Formula & Symmetry & System & Method & Result \\
\hline
ordered Hg₀.₂Zn₀.₈S₀.₂Te₀.₈ & Imm2 & (1 0 0) face, d_slab = 8.5 Å & LDA & CBM depth below vacuum 3.8 eV \\
Rh₅Ge₃ & - & film with its surfaces parallel to the (100) planes, thickness of about 14 Å, with substitution of the outermost Rh by Pd & HSE06 & computed band gap 0.0 eV \\
InGa₂TeSSe & Cm & - & r²SCAN+D3(BJ) & average distance between Te and its 3 nearest neighbours 2.681 Å; average distance between S and its 3 nearest neighbours 2.453 Å \\
MgLaSi2 & I41/amd & (110) surface, 4.5 Å film & HSE06 & computed band gap 0.0 eV \\
InGa3P2As2 & P3m1 & neutral Ga-on-In antisite, 32-atom cell, from the pure elements & r²SCAN & defect formation enthalpy ΔHf -0.3 eV \\
Sr₄PtAg & P4/mmm & neutral vacancy on the Sr sublattice, cell size N_atoms = 24 & SG4 & density of states within about 0.4 eV of the Fermi energy 0.518 states/eV per atom \\
Na₂HgSnSe₄ & I4̄2m & - & r²SCAN & volume per atom 26 Å^3/atom \\
Ta2Nb2Ru & I4/mmm & - & PBEsol & volume per atom 17 Å^3/atom \\